DFT results

Within DFT-r2SCAN, MgSO4 (anhydrous magnesium sulfate) (R-3c, No. 167) is found to have a net moment of 0.00 μB per atom.
Within r2SCAN+rVV10, Mg2Hg7Se2S7 (Imm2, No. 44) is found to have a net moment of 0.00 μB per atom.
CsLa27As26 (Pm-3m, No. 221) was studied in r2SCAN+rVV10, where its net moment equals 0.00 μB per atom.
GdY16ScGa6O36 (Cm, No. 8) was studied in DFT-r2SCAN (remark: the magnetic order is undecided), where its net moment equals 0.12 μB per atom.
Rh3AgSn2 (C2/m) was studied in DFT-r2SCAN, where its net moment equals 0.00 μB per atom.
CrTiO3 (P-1, No. 2) was studied in r2SCAN+U, where its net moment equals 0.00 μB per atom.
Within DFT-r2SCAN, YSi3 (I4/mmm, No. 139) is found to have a net moment of 0.00 μB per atom.
Within HSEsol, Pb8Zr7TcO24 (R3, No. 146) is found to have a net moment of 0.07 μB per atom.
Pt4Ag3In (R-3m) was studied in DFT-r2SCAN, where its net moment equals 0.00 μB per atom.
TaIr3Au2 (P-3m1) was studied in DFT-r2SCAN, where its net moment equals 0.00 μB per atom.
FeCo6Ge3 (P2_1/m, No. 11) was studied in DFT-r2SCAN, where its net moment equals 1.16 μB per atom.
Ir2SiO5 (P-1, No. 2) was studied in DFT-HSE06, where its net moment equals 0.00 μB per atom.
Within DFT-r2SCAN, ScMnP (P-62m) is found to have a net moment of 0.97 μB per atom.
LuHf2N2 (R-3m, No. 166) was studied in DFT-r2SCAN, where its net moment equals 0.00 μB per atom.
LiLa2CuO2Se2 (P4/nmm) was studied in DFT-r2SCAN, where its net moment equals 0.00 μB per atom.
Within r2SCAN+rVV10, Cs5Cd4As2Te2I3 (Pmmm, No. 47) is found to have a net moment of 0.00 μB per atom.